IrAg2Zn5 (I4/mmm) / r²SCAN / Ir 5d PDOS at E_F (states/eV/Ir atom) 0.49 / Ag 4d PDOS at E_F (states/eV/Ag atom) 0.032 / Zn 3d PDOS at E_F (states/eV/Zn atom) 0.007
Sr2LaIrO6 (R-3) / r²SCAN / Sr 4d PDOS at E_F (states/eV/Sr atom) 0.026 / La 5d PDOS at E_F (states/eV/La atom) 0.056 / La 4f PDOS at E_F (states/eV/La atom) 0.021 / Ir 5d PDOS at E_F (states/eV/Ir atom) 0.90 / O 2p PDOS at E_F (states/eV/O atom) 0.10
SnIn4MgS8 (R3m, no. 160) / r²SCAN / In 5s PDOS at E_F (states/eV/In atom) 0.043 / In 5p PDOS at E_F (states/eV/In atom) 0.020 / Sn 5s PDOS at E_F (states/eV/Sn atom) 0.78 / Sn 5p PDOS at E_F (states/eV/Sn atom) 0.011 / S 3p PDOS at E_F (states/eV/S atom) 0.19
Zn6LaCa2 (P6/mmm, no. 191) / r²SCAN / Ca 3d PDOS at E_F (states/eV/Ca atom) 0.69 / La 5d PDOS at E_F (states/eV/La atom) 1.36 / La 4f PDOS at E_F (states/eV/La atom) 0.17 / Zn 3d PDOS at E_F (states/eV/Zn atom) 0.007
FeMg14CuO16 (P4/mmm, no. 123) / r2SCAN+U / Cu 3d PDOS at E_F (states/eV/Cu atom) 0.96 / Fe 3d PDOS at E_F (states/eV/Fe atom) 1.18 / O 2p PDOS at E_F (states/eV/O atom) 0.032
MoTiGe (Pmmn, no. 59) / r²SCAN / Ti 3d PDOS at E_F (states/eV/Ti atom) 0.93 / Mo 4d PDOS at E_F (states/eV/Mo atom) 0.60 / Ge 4s PDOS at E_F (states/eV/Ge atom) 0.008 / Ge 4p PDOS at E_F (states/eV/Ge atom) 0.11
VCoNi2 (P4/mmm) / r²SCAN / V 3d PDOS at E_F (states/eV/V atom) 0.97 / Co 3d PDOS at E_F (states/eV/Co atom) 0.48 / Ni 3d PDOS at E_F (states/eV/Ni atom) 0.41
Sn2InPd2RhY3 (Amm2, no. 38) / r²SCAN / Sn 5p PDOS at E_F (states/eV/Sn atom) 0.36
La6GeSe3S2 (C2/m, no. 12) / r2SCAN+rVV10 / La 5d PDOS at E_F (states/eV/La atom) 0.59 / La 4f PDOS at E_F (states/eV/La atom) 0.12 / Ge 4s PDOS at E_F (states/eV/Ge atom) 0.002 / Ge 4p PDOS at E_F (states/eV/Ge atom) 0.13 / Se 4p PDOS at E_F (states/eV/Se atom) 0.059 / S 3p PDOS at E_F (states/eV/S atom) 0.042
Hf5Sb9 (P4/n, no. 85) / r²SCAN / Hf 5d PDOS at E_F (states/eV/Hf atom) 0.48 / Sb 5s PDOS at E_F (states/eV/Sb atom) 0.021 / Sb 5p PDOS at E_F (states/eV/Sb atom) 0.23
Ag3Pt2Sc4 (P-3m1, no. 164) / r²SCAN / Sc 3d PDOS at E_F (states/eV/Sc atom) 0.85 / Pt 5d PDOS at E_F (states/eV/Pt atom) 0.13 / Ag 4d PDOS at E_F (states/eV/Ag atom) 0.046
Ni8GeSi2 (Immm, no. 71) / r²SCAN / Ni 3d PDOS at E_F (states/eV/Ni atom) 0.45 / Ge 4s PDOS at E_F (states/eV/Ge atom) 0.037 / Ge 4p PDOS at E_F (states/eV/Ge atom) 0.26 / Si 3p PDOS at E_F (states/eV/Si atom) 0.18
Ga3ZnSr2 (Fmmm, no. 69) / r²SCAN / Sr 4d PDOS at E_F (states/eV/Sr atom) 0.65 / Zn 3d PDOS at E_F (states/eV/Zn atom) 0.012 / Ga 4s PDOS at E_F (states/eV/Ga atom) 0.017 / Ga 4p PDOS at E_F (states/eV/Ga atom) 0.67
V2MnPd9 (P4/mmm) / r²SCAN / V 3d PDOS at E_F (states/eV/V atom) 1.38 / Mn 3d PDOS at E_F (states/eV/Mn atom) 0.13 / Pd 4d PDOS at E_F (states/eV/Pd atom) 0.53
VMnCa2O6 (P-1, no. 2) / r2SCAN+U / Ca 3d PDOS at E_F (states/eV/Ca atom) 0.001 / Mn 3d PDOS at E_F (states/eV/Mn atom) 0.060 / V 3d PDOS at E_F (states/eV/V atom) 0.020 / O 2p PDOS at E_F (states/eV/O atom) 0.012
YIr4B4 (P42/n) / r²SCAN / Y 4d PDOS at E_F (states/eV/Y atom) 0.27 / Ir 5d PDOS at E_F (states/eV/Ir atom) 0.34 / B 2p PDOS at E_F (states/eV/B atom) 0.090